First-principles data

| formula | case | theory | remark | Bader charge of the attacked Sn [e] | Bader charge of the leaving O [e] | Bader charge of the molecule's O [e] | Bader charge of the transferred H [e] |
|---|---|---|---|---|---|---|---|
| SnO2 in non-crystalline form | reaction Sn-O + H2O → Sn-OH + H-O of one molecule with one Sn-O bond, at one 2.05 Å bond picked as typical, with the attacked Sn bonded to 6 O, and the leaving O to 3 Sn at angles of 102° and 130° to the bond, with the molecule beside it, before it reacts | r2SCAN+rVV10 | a learned potential made the glass; other bonds change too | 2.53 | -1.29 | -1.35 | 0.67 |